DFT results

- Ta_3/TiC(100) (clean surface), most stable 3D or vertical isomer: r2SCAN+rVV10 shortest Ta-Ta distance within the cluster 2.59 Å, shortest distance to a surface C atom 2.16 Å, net Bader charge on the cluster 1.54 e, net Hirshfeld spin moment on the cluster 2.6 μB, adhesion energy against the free cluster frozen in this shape (positive if bound) 7.39 eV